{"formula": "Ga7 Pd1 Sr2", "sg": "P-4m2", "xc": "r2SCAN meta-GGA", "stiffness coefficient c11 [GPa]": 99.4, "stiffness coefficient c12 [GPa]": 34.5, "stiffness coefficient c13 [GPa]": 48.7, "stiffness coefficient c33 [GPa]": 110, "stiffness coefficient c44 [GPa]": 15.7, "stiffness coefficient c66 [GPa]": 29.6}
{"formula": "Sc2 Te3", "sg": "C2/m", "xc": "r2SCAN+rVV10", "stiffness coefficient c46 [GPa]": 4.5}
{"formula": "Bi2 Mg1 S4", "sg": "C2/m", "xc": "r2SCAN meta-GGA", "stiffness coefficient c44 [GPa]": 1.5, "stiffness coefficient c55 [GPa]": 25.0, "stiffness coefficient c66 [GPa]": 32.1, "stiffness coefficient c15 [GPa]": -2.2, "stiffness coefficient c25 [GPa]": 2.1, "stiffness coefficient c35 [GPa]": 1.0}
{"formula": "C18H16BrN", "sg": "P-1", "xc": "r2SCAN+rVV10", "stiffness coefficient c11 [GPa]": 18.0, "stiffness coefficient c12 [GPa]": 8.3, "stiffness coefficient c13 [GPa]": 11.7, "stiffness coefficient c22 [GPa]": 15.8, "stiffness coefficient c23 [GPa]": 6.9, "stiffness coefficient c33 [GPa]": 16.8}
{"formula": "Ca3 S1 Se2", "sg": "Immm", "xc": "r2SCAN+rVV10", "stiffness coefficient c11 [GPa]": 107, "stiffness coefficient c12 [GPa]": 20.5, "stiffness coefficient c13 [GPa]": 43.0, "stiffness coefficient c22 [GPa]": 129, "stiffness coefficient c23 [GPa]": 20.4, "stiffness coefficient c33 [GPa]": 107}
{"formula": "Cu2HgGeSeS3", "sg": "Cm", "xc": "r2SCAN meta-GGA", "stiffness coefficient c44 [GPa]": 36.9, "stiffness coefficient c55 [GPa]": 37.0, "stiffness coefficient c66 [GPa]": 17.4, "stiffness coefficient c15 [GPa]": -1.3, "stiffness coefficient c25 [GPa]": 0.5, "stiffness coefficient c35 [GPa]": -0.7}
{"formula": "Ag9 Ge2 I1 O8", "sg": "C2/m", "xc": "r2SCAN meta-GGA", "stiffness coefficient c44 [GPa]": 13.9, "stiffness coefficient c55 [GPa]": 10.3, "stiffness coefficient c66 [GPa]": 10.5, "stiffness coefficient c15 [GPa]": -0.6, "stiffness coefficient c25 [GPa]": 1.1, "stiffness coefficient c35 [GPa]": -1.8}
{"formula": "Mo1 Ni1", "sg": "P21/m", "xc": "r2SCAN meta-GGA", "stiffness coefficient c46 [GPa]": -25.3}
{"formula": "Mn1 N3 Sr3", "sg": "P63/m", "xc": "r2SCAN meta-GGA", "stiffness coefficient c11 [GPa]": 98.3, "stiffness coefficient c12 [GPa]": 30.7, "stiffness coefficient c13 [GPa]": 43.5, "stiffness coefficient c33 [GPa]": 139, "stiffness coefficient c44 [GPa]": 37.6}
{"formula": "Al1 Pt1 Ru1 Zn1", "sg": "F-43m", "xc": "r2SCAN meta-GGA", "stiffness coefficient c11 [GPa]": 338, "stiffness coefficient c12 [GPa]": 154, "stiffness coefficient c44 [GPa]": 122}
{"formula": "inverse spinel NiCo2O4", "sg": "Imma", "xc": "r2SCAN+U", "stiffness coefficient c11 [GPa]": 358, "stiffness coefficient c12 [GPa]": 139, "stiffness coefficient c13 [GPa]": 151, "stiffness coefficient c22 [GPa]": 397, "stiffness coefficient c23 [GPa]": 192, "stiffness coefficient c33 [GPa]": 235}
{"formula": "In1 Mg2 N4 V1", "sg": "Pmn21", "xc": "r2SCAN meta-GGA", "stiffness coefficient c44 [GPa]": 63.1, "stiffness coefficient c55 [GPa]": 66.9, "stiffness coefficient c66 [GPa]": 59.8}
{"formula": "Ag", "sg": "R-3m", "xc": "r2SCAN meta-GGA", "stiffness coefficient c11 [GPa]": 148, "stiffness coefficient c12 [GPa]": 90.8, "stiffness coefficient c13 [GPa]": 72.1, "stiffness coefficient c33 [GPa]": 165, "stiffness coefficient c44 [GPa]": 25.1, "stiffness coefficient c14 [GPa]": 4.1}
{"formula": "Ca1 Cu3 Mn3 O12 Ru1", "sg": "R-3", "xc": "r2SCAN+U", "stiffness coefficient c11 [GPa]": 334, "stiffness coefficient c12 [GPa]": 131, "stiffness coefficient c13 [GPa]": 137, "stiffness coefficient c33 [GPa]": 338, "stiffness coefficient c44 [GPa]": 110, "stiffness coefficient c14 [GPa]": -1.4}
{"formula": "Cu1 Fe2 Ni1 Pt4", "sg": "P4mm", "xc": "r2SCAN meta-GGA", "stiffness coefficient c11 [GPa]": 372, "stiffness coefficient c12 [GPa]": 113, "stiffness coefficient c13 [GPa]": 182, "stiffness coefficient c33 [GPa]": 285, "stiffness coefficient c44 [GPa]": 105, "stiffness coefficient c66 [GPa]": 57.4}
{"formula": "Bi2 S1 Te2", "sg": "P21/m", "xc": "r2SCAN+rVV10", "stiffness coefficient c11 [GPa]": 83.0, "stiffness coefficient c12 [GPa]": 18.1, "stiffness coefficient c13 [GPa]": 27.6, "stiffness coefficient c22 [GPa]": 44.2, "stiffness coefficient c23 [GPa]": 25.1, "stiffness coefficient c33 [GPa]": 57.0}
{"formula": "Ge2 Ho1 Ni1", "sg": "Cmcm", "xc": "r2SCAN meta-GGA", "stiffness coefficient c44 [GPa]": 62.8, "stiffness coefficient c55 [GPa]": 51.4, "stiffness coefficient c66 [GPa]": 45.3}
{"formula": "Ba6 Ca1 Sr5", "sg": "Immm", "xc": "r2SCAN meta-GGA", "stiffness coefficient c44 [GPa]": 11.1, "stiffness coefficient c55 [GPa]": 4.4, "stiffness coefficient c66 [GPa]": 11.2}
{"formula": "Ba2 Co1 H6 O6", "sg": "P21/c", "xc": "r2SCAN+U", "stiffness coefficient c46 [GPa]": 2.0}
{"formula": "Co1 S3 V1", "sg": "P21/m", "xc": "r2SCAN+rVV10", "stiffness coefficient c44 [GPa]": 66.2, "stiffness coefficient c55 [GPa]": 47.9, "stiffness coefficient c66 [GPa]": 65.6, "stiffness coefficient c15 [GPa]": 0.9, "stiffness coefficient c25 [GPa]": -8.0, "stiffness coefficient c35 [GPa]": -18.7}
{"formula": "Sn2S3", "sg": "P21/m", "xc": "r2SCAN+rVV10", "stiffness coefficient c46 [GPa]": 9.6}
{"formula": "manganostibite (Mn7SbO8(AsO4))", "xc": "r2SCAN+U", "stiffness coefficient c44 [GPa]": 54.3, "stiffness coefficient c55 [GPa]": 52.3, "stiffness coefficient c66 [GPa]": 34.6}
{"formula": "O8 P2 Pd1 Sr1", "sg": "C2/c", "xc": "r2SCAN meta-GGA", "stiffness coefficient c46 [GPa]": 16.8}
{"formula": "LaRhGe2", "sg": "Cmcm", "xc": "r2SCAN meta-GGA", "stiffness coefficient c11 [GPa]": 158, "stiffness coefficient c12 [GPa]": 74.2, "stiffness coefficient c13 [GPa]": 63.5, "stiffness coefficient c22 [GPa]": 186, "stiffness coefficient c23 [GPa]": 91.9, "stiffness coefficient c33 [GPa]": 168}
{"formula": "PuH2CP2O6", "sg": "C2/m", "xc": "r2SCAN meta-GGA", "stiffness coefficient c11 [GPa]": 77.0, "stiffness coefficient c12 [GPa]": 22.8, "stiffness coefficient c13 [GPa]": 13.0, "stiffness coefficient c22 [GPa]": 153, "stiffness coefficient c23 [GPa]": 46.4, "stiffness coefficient c33 [GPa]": 84.1}
{"formula": "KHoW2O8", "sg": "C2/c", "xc": "r2SCAN meta-GGA", "stiffness coefficient c11 [GPa]": 139, "stiffness coefficient c12 [GPa]": 64.1, "stiffness coefficient c13 [GPa]": 78.4, "stiffness coefficient c22 [GPa]": 184, "stiffness coefficient c23 [GPa]": 94.4, "stiffness coefficient c33 [GPa]": 179}
{"formula": "C10H5ClO3", "sg": "P-1", "xc": "r2SCAN+rVV10", "stiffness coefficient c24 [GPa]": -2.4, "stiffness coefficient c25 [GPa]": -0.2, "stiffness coefficient c26 [GPa]": 1.3, "stiffness coefficient c34 [GPa]": 6.2, "stiffness coefficient c35 [GPa]": 1.0, "stiffness coefficient c36 [GPa]": 0.5}
{"formula": "Au1 Ba3 Ni1", "sg": "C2/m", "xc": "r2SCAN+rVV10", "stiffness coefficient c46 [GPa]": 0.4}
{"formula": "Co5 Mn24", "sg": "P1", "xc": "r2SCAN meta-GGA", "stiffness coefficient c44 [GPa]": 55.9, "stiffness coefficient c55 [GPa]": 69.2, "stiffness coefficient c66 [GPa]": 65.7, "stiffness coefficient c14 [GPa]": 1.2, "stiffness coefficient c15 [GPa]": 1.3, "stiffness coefficient c16 [GPa]": 1.8}
{"formula": "Bi1 Gd3 O7", "sg": "Cmcm", "xc": "r2SCAN meta-GGA", "stiffness coefficient c11 [GPa]": 239, "stiffness coefficient c12 [GPa]": 92.2, "stiffness coefficient c13 [GPa]": 104, "stiffness coefficient c22 [GPa]": 265, "stiffness coefficient c23 [GPa]": 110, "stiffness coefficient c33 [GPa]": 264}
{"formula": "Hf1 Mo1 N1", "sg": "P4/nmm", "xc": "r2SCAN meta-GGA", "stiffness coefficient c11 [GPa]": 516, "stiffness coefficient c12 [GPa]": 137, "stiffness coefficient c13 [GPa]": 161, "stiffness coefficient c33 [GPa]": 468, "stiffness coefficient c44 [GPa]": 127, "stiffness coefficient c66 [GPa]": 196}
{"formula": "Co2 La3 Si3", "sg": "P21/m", "xc": "r2SCAN meta-GGA", "stiffness coefficient c44 [GPa]": 24.3, "stiffness coefficient c55 [GPa]": 19.4, "stiffness coefficient c66 [GPa]": 45.5, "stiffness coefficient c15 [GPa]": 2.5, "stiffness coefficient c25 [GPa]": 0.5, "stiffness coefficient c35 [GPa]": 3.8}